{"compound": "Ge9C", "space_group": "#44", "system": "(100) facet, 5.8 Å thick layer", "method": "vdW-DF2", "remark": "doubtful: it includes the strain energy of another functional's geometry", "E_surf [J/m²]": 0.65}
{"compound": "CsCl-type AlY", "system": "(110) facet, 5.0 Å thick layer", "method": "DFT-PBEsol", "E_surf [J/m²]": 1.20}
{"compound": "pyrite-type FeTe2", "space_group": "Pa-3", "system": "(001) surface, 12.4 Å film", "method": "DFT-PBEsol", "E_surf [J/m²]": 0.98}
{"compound": "ZnHf2C", "space_group": "#194", "system": "(10-10) facet, 5.6 Å thick layer", "method": "DFT-HSE06", "remark": "doubtful: it includes the strain energy of another functional's geometry", "E_surf [J/m²]": 2.05}
{"compound": "Ti5Ge", "space_group": "Cmmm", "system": "(100) surface, 3.9 Å film", "method": "DFT-PBEsol", "E_surf [J/m²]": 1.81}
{"compound": "ZnYMg", "space_group": "#189", "system": "(10-10) facet, 19.3 Å thick layer", "method": "DFT-PBEsol", "E_surf [J/m²]": 1.34}
{"compound": "AuCu2Zn", "space_group": "I-4m2", "system": "(100) surface, 9.4 Å film", "method": "OFR2", "remark": "doubtful: it includes the strain energy of another functional's geometry", "E_surf [J/m²]": 1.41}
{"compound": "IrLaGeN", "space_group": "#129", "system": "(100) facet, 12.1 Å thick layer", "method": "DFT-r2SCAN", "E_surf [J/m²]": 1.35}
{"compound": "ReCs2FBr5", "space_group": "#107", "system": "(100) facet, 7.5 Å thick layer", "method": "DFT-HSE06", "remark": "not the ground state", "E_surf [J/m²]": 0.07}
{"compound": "Mn5ZnGa2", "space_group": "I4/mmm", "system": "(100) surface, 7.5 Å film", "method": "DFT-r2SCAN", "remark": "doubtful", "E_surf [J/m²]": 1.32}
{"compound": "AuRh2Y2", "space_group": "#127", "system": "(101) facet, 10.1 Å thick layer", "method": "DFT-PBEsol", "E_surf [J/m²]": 1.50}
{"compound": "AgNiPt4", "space_group": "#123", "system": "(101) facet, 8.0 Å thick layer", "method": "DFT-PBEsol", "E_surf [J/m²]": 2.10}